1. out-diffusion of F toward the Ni-terminated δ-Ni₂Si(100) surface, axes b < a < c, 1.9 F atoms/nm², from its most stable site up to 2.15 Å deep to that on the surface: rev-vdW-DF2 (remark: not checked against measurements; rough, as the saddle is mainly a motion of other atoms; the saddle leads to a state with a displaced host atom) ΔE_ZPE (transition state minus initial state) -0.02 eV, prefactor of the rate constant at 300 °C 6.1e+12 s⁻¹
2. tungsten silicide (WSi₂) in I4/mmm, Pd atom occupying a W lattice site (PdW), chemical potentials bounded by the elemental phases or spontaneous vacancy formation, competing compounds not considered: r2SCAN (remark: not checked against measurements; may not be converged with the cell's size) defect formation energy of dissolved Pd, W-rich chemical potentials, bulk Pd reference 2.08 eV, defect formation energy of dissolved Pd, Si-rich chemical potentials, bulk Pd reference 1.14 eV
3. pristine Ru(0001), band of the bend of CH bonded to two C and Ru (mixed with the C-C stretch of CH bonded to two C and Ru; the highest in wavenumber of 6 such; 2 modes per cell) at the reacting site before the step C5H5* + H* → CpH (earlier: CpH dissociates at a bond to H), 1.0 nm² per periodic cell: PBEsol (remark: not checked against measurements) integrated IR absorption intensity per cell, polarised along the surface normal 0.1 km/mol
4. titanium carbide (TiC) in Fm3̄m, Be diffusion via vacancies, substitutional on the C site, paired with V_C: RPBE on r2SCAN geometries (remark: not checked against measurements) impurity–vacancy binding energy (positive if attractive) 0.31 eV